formula  symmetry  theory  mean refractive index change per unit pressure [10⁻³ per GPa]  maximum stress-optic coefficient [per TPa]  largest longitudinal-mode acousto-optic figure of merit [10⁻¹⁵ s³/kg]  Brillouin figure (n⁷p²/ρv)_max [10⁻⁹ m² s/kg]
LaAcF₆  P6̄m2  r2SCAN  2.23  6.21  1.09  16.5
Cs₄Te₂Se₃S  P1  r2SCAN+rVV10  141.94  168.36  1355.86  11231